Computed values

Cd5STe4 [Cm, monoclinic], Bi atom occupying a Te lattice site (Bi_Te) (site 1 of 4), 1/12 substitution by r2SCAN (remark: doubtful: the moment doesn't fit the electron count, so bands are partly filled on this k-mesh) → net spin magnetic moment per cell 0.556 Bohr magnetons, maximum local spin moment 0.145 Bohr magnetons
AgKGeF6 [F-43m, cubic], Al atom occupying a Ge lattice site (Al_Ge), 1/4 substitution by PBEsol (remark: doubtful: it includes the strain energy of another functional's geometry) → substitution energy E_sub -2.67 eV
CsCl-type RuTi, (110) surface plane, 10.8-Å-thick slab by LDA → electron work function 4.74 eV
Bi3SbTe6 [Cm, monoclinic] by PET-MAD-S 1.6+D3(BJ) (machine-learned potential) → E_f -0.26 eV/atom
Zn2In3CdPt2 [I4mm, tetragonal] by PBEsol → near-Fermi-level density of states (DOS, window half-width ≈ 0.4 eV) 0.244 states/eV per atom, enthalpy of mixing ΔH_mix from the P4/mmm end members PtCd2Zn and PtIn2Zn -38.95 meV per atom
cubic Laves phase Zn2Mg, Hf atom occupying a Mg lattice site (Hf_Mg), 1/8 substitution by r2SCAN → substitution energy E_sub -0.27 eV
bcc molybdenum by PBE → near-Fermi-level density of states (DOS, window half-width ≈ 0.2 eV) 0.635 states/eV per atom, average band velocity magnitude at EF 7.806 10⁵ m/s
Si3Ge5 [Pmm2, orthorhombic], neutral Ge-site vacancy (V_Ge) (site 2 of 4), +0.75% equibiaxial strain in (100) ∥ cubic {110}, supercell size: 32 atoms, μ at the Ge-rich limit by PET-OMAD-S (machine-learned potential) → E_form 2.44 eV
Ta2Si3C5 [Cm, monoclinic], As atom occupying a C lattice site (As_C) (site 2 of 5), 1/15 substitution by PW91 → near-Fermi-level density of states (DOS, window half-width ≈ 0.4 eV) 0.233 states/eV per atom
Cs2ClI [P4/mmm, tetragonal] by PBEsol → lattice parameter a 5.190 angstrom, c lattice constant 7.345 angstrom, ρ_calc 3.594 g cm⁻³, average distance from each atom to its closest neighbor 3.670 angstrom, mean Cs–neighbor distance (6 nearest neighbors) 3.671 angstrom
PdPtGe2 [Pmn21, orthorhombic], (100) surface plane, 7.3-Å-thick slab by PBEsol → average distance from each atom to its closest neighbor 2.462 angstrom, film thickness measured between the outermost atomic centers 5.559 angstrom, minimum distance between any two atoms 2.429 angstrom
silicon disulfide (SiS2) [P42/nmc, tetragonal], 2D form, 4-layer slab by r²SCAN+D3(BJ) → conduction-band effective mass 0.27 m₀
RuNbB [P-62m, hexagonal], S atom occupying a B lattice site (S_B) (9-fold site), 11.1% S doping by PBE → lattice parameter a 6.291 angstrom, c lattice constant 3.302 angstrom, mean dopant-site bond length (CN = 9) 2.568 angstrom, lattice volume change on a per-atom basis 1.907 %
InGa4P5 [Imm2] by PBE → orientationally averaged effective hole mass (harmonic average) 0.195 m₀, Hill shear modulus 46.04 GPa, polycrystalline Young's modulus (Hill) 113.8 GPa
Mo2TiHf3N6 [P-62m, hexagonal] by LDA → ρ_calc 11.70 g cm⁻³, average distance from each atom to its closest neighbor 2.152 angstrom, lattice parameter a 5.100 angstrom, c lattice constant 5.413 angstrom, mean Ti–neighbor distance (6 nearest neighbors) 2.132 angstrom, mean Mo–neighbor distance (6 nearest neighbors) 2.134 angstrom
WMoTi2C2N2 [Pm, monoclinic] by PBE → ρ_calc 8.626 g cm⁻³, average distance from each atom to its closest neighbor 2.169 angstrom, mean W–neighbor distance (6 nearest neighbors) 2.160 angstrom, mean Mo–neighbor distance (6 nearest neighbors) 2.167 angstrom